Computed values

Q: What does r2SCAN+U give for the (11-20) surface of Ca3NiMnO6 in R-3c (ending in 2 Ca over 2 O, from the bulk band edges)?
A: The ionization energy is 4.16 eV.

Q: What does DFT (r2SCAN) give for orthorhombic BaYCuS₃ in Cmcm?
A: The formation energy is -1.99 eV/atom.

Q: What does DFT (r2SCAN) give for monoclinic LaY₅S₆(101̄) surface in C2/m (terminated by LaY₅S₆ over LaY₅S₆)?
A: The work function is 2.21 eV.

Q: What does r2SCAN+rVV10 give for tetragonal Sr₅As₂OS(101) surface in P4/mmm (terminated by Sr over As and, on the other side, terminated by Sr₂O over Sr)?
A: The mean surface energy is 0.90 J/m² and the mean tensile surface stress averaged over directions is 0.1 N/m.

Q: What does r2SCAN with HSE06 band edges give for a H interstitial in chalcopyrite cadmium silicon diarsenide?
A: The transition level above valence band (+1/-1) is 0.84 eV and the transition level below conduction band (+1/-1) is 0.59 eV.

Task: estimate the r2SCAN with HSE06 band edges result for N on F's site in Mg2NF in I41/amd.
Answer: unpaired electrons (charge +1) 3, unpaired electrons (charge 0) 2, unpaired electrons (charge -1) 1 and unpaired electrons (charge -2) 0.00

Q: What does DFT (r2SCAN) give for the Be-Be pair (Be_Ga–Be_Ga) in beta-gallia in C2/m?
A: The lowest energy found relative to the nearest pair (charge -2, 4.34 Å apart) is -0.15 eV.

Task: estimate the DFT (r2SCAN) result for the P-O pair (P_Si–Oᵢ) in β-trisilicon tetranitride in P6₃/m.
Answer: transition level above valence band (+1/0) 0.43 eV and transition level above valence band (0/-1) 1.09 eV

Q: What does DFT (r2SCAN) give for orthorhombic YRuB₂(001) surface in Pnma (terminated by Ru over Y)?
A: The tensile surface stress averaged over directions is 1.7 N/m.

Q: What does DFT (r2SCAN) give for triclinic AgBiFe₂O₆(O₂) in P1?
A: The formation energy is -0.93 eV/atom.

Q: What does DFT (r2SCAN) give for rhombohedral Ba₃SrIrO₆(101̄1) surface in R3̄c (terminated by O over BaSr, from the bulk band edges)?
A: The ionization energy is 1.96 eV.

Task: estimate the r2SCAN+U result for a random alloy of Sr2V0.75Mn0.25O4 in I4/mmm.
Answer: mean nearest neighbour distances (V–O) 1.92 Å and mean nearest neighbour distances (Mn–O) 1.98 Å